Simulation summary

cubic In2Zn in Fm-3m, In-site Hg, site fraction 1/16 by HSE (remark: doubtful) -> N(E) within ~0.4 eV of E_F 0.313 states/eV per atom
tetragonal InZn3Pt4Sr2 in P-4m2, In-site Tl, site fraction 1/4 by optB86b-vdW -> N(E) within ~0.4 eV of E_F 0.362 states/eV per atom